First-principles data

When a Fe_{Ge} center in GeSb2Te4 (R3m, No. 160) (1/4 substitution) is calculated with HSE06 (remark: doubtful: it includes the strain energy of another functional's geometry), the substitution energy is 0.39 eV. We ran MACE-MPA-0 (machine-learned potential) on an O_{S} center (site 2 of 3) in orthorhombic LaS2 (1/32 substitution) and found that its substitution energy is -1.30 eV. When Ag substituting for Ni (site 1 of 4) in NbNi9Si2 (P4/mmm) (1 in 36) is calculated with PBEsol, the substitution energy is 2.26 eV. We ran AM05 on an Al_{B} center in GaBNP (Pmc2_1, No. 26) (1/8 substitution) (remark: doubtful: it includes the strain energy of another functional's geometry) and found that its substitution energy is -0.60 eV. When a Mn_{Cd} center (site 2 of 3) in ordered Mg0.5Cd0.5S (P3m1, No. 156) (1/9 substitution) is calculated with HSE06 (remark: doubtful: it includes the strain energy of another functional's geometry), the substitution energy is -0.89 eV. When a Sb_{Ru} center in B2 RuSi (1/16 substitution) is calculated with PBEsol (remark: doubtful: two programs disagree under PBEsol), the substitution energy is 6.31 eV. We ran r2SCAN on Ge substituting for Si in chalcopyrite ZnSiP2 (I-42d) (1 in 8) and found that its substitution energy is 0.48 eV. When an Au_{Hg} center (site 1 of 3) in Ag4Hg3Sn2Se9 (P1, No. 1) (1/6 substitution) is calculated with HSE06 (remark: doubtful: it includes the strain energy of another functional's geometry), the substitution energy is 1.27 eV. When vanadium incorporated on the Nb sublattice in foordite (SnNb2O6) (1/8 substitution) is calculated with PBEsol, the substitution energy is 1.55 eV. We ran N12 on a Bi_{Te} center (next to 6 Sn) in Sn4Ge2S3Te3 (Pm, No. 6) (1/6 substitution) (remark: doubtful: it includes the strain energy of another functional's geometry) and found that its substitution energy is 1.03 eV. When a S_{Se} center in Sc2Se (P6_3/mmc, No. 194) (1/8 substitution) is calculated with HSE06, the substitution energy is -0.65 eV. When Mo substituting for Hf (site 1 of 2) in CaHf4S8 (R-3m) (1 in 8) is calculated with PBEsol, the substitution energy is 2.99 eV. When a Tl_{In} center in ordered IrIn0.2Al0.8 (P4/mmm, No. 123) (1/4 substitution) is calculated with PET-MAD-S 1.6 (machine-learned potential), the substitution energy is 1.59 eV. When a Pb_{In} center in ordered In0.25Ga0.25Al0.5Sb (I-4, No. 82) (1/5 substitution) is calculated with r2SCAN (remark: doubtful), the substitution energy is 1.20 eV. We ran PBEsol on a Pd_{Cu} center (8-fold site) in Sr5Cu3 (Fmmm, No. 69) (1/12 substitution) and found that its substitution energy is -1.29 eV. We ran PBEsol on a Ca_{Mg} center in NaMgSb (P4/nmm, No. 129) (1/16 substitution) and found that its substitution energy is -0.40 eV. We ran r2SCAN+D4 on a P_{O} center (2-fold site) in BaO8Cl2 (Fddd, No. 70) (1/32 substitution) and found that its substitution energy is 4.74 eV. When a P_{Se} center (next to 3 Ca and 3 La) in Ca2LaSe3 (P-3m1, No. 164) (1/12 substitution) is calculated with mBEEF (remark: doubtful: it includes the strain energy of another functional's geometry), the substitution energy is 0.46 eV. We ran r2SCAN on a Cd_{Au} center in AuCu (Pmma, No. 51) (1/16 substitution) and found that its substitution energy is 0.04 eV. When a Si_{Ge} center (5-fold site) in LaCuNiGe2 (Cmme, No. 67) (1/12 substitution) is calculated with LDA (remark: doubtful: it includes the strain energy of another functional's geometry), the substitution energy is -0.05 eV. We ran PET-OMat-S (machine-learned potential) on a Co_{Ir} center in IrPdGe (P4/nmm, No. 129) (1/8 substitution) and found that its substitution energy is -0.07 eV. We ran AM05 on a Mg_{Sr} center in tetragonal perovskite SrHfO3 (1/6 substitution) (remark: doubtful: it includes the strain energy of another functional's geometry) and found that its substitution energy is 2.95 eV. When a Zn_{Ni} center in Ca4Ni (R-3m, No. 166) (1/7 substitution) is calculated with HSE06, the substitution energy is 0.15 eV. When Sb substituting for Te (site 1 of 4) in WSTe (P1) (1 in 8) is calculated with r2SCAN (remark: doubtful: it includes the strain energy of another functional's geometry), the substitution energy is 1.10 eV.